Transverse speed of sound: calculated and measured

orthorhombic SmAlO3: lab: 4.14 km/s (perovskite, isotropic aggregate); 3.93 km/s (perovskite structure, polycrystal) | calculated: DFT-r2SCAN 4.17 km/s
fcc Sr: lab: 1520 m/s, or 1.52 km/s; 1.45 km/s; 1530 m/s, or 1.53 km/s (fcc, 298 K) | calculated: DFT-PBEsol 1.61 km/s; DFT (LDA) 1.65 km/s; DFT-PBE 1.515 km/s
zinc-blende GaAs (F-43m): lab: 3.35 km/s (300 K) | calculated: DFT-r2SCAN 2.995 km/s; DFT-PBEsol 2.85 km/s; BEEF-vdW 2.81 km/s
CaF2 (Fm-3m): lab: 3.67 km/s (295.5 K, Hill average of single-crystal constants); 3.68 km/s (273.1 K, Hill average of single-crystal constants) | calculated: DFT (LDA) 3.72 km/s; DFT-PBEsol 3.601 km/s; DFT-r2SCAN 3.71 km/s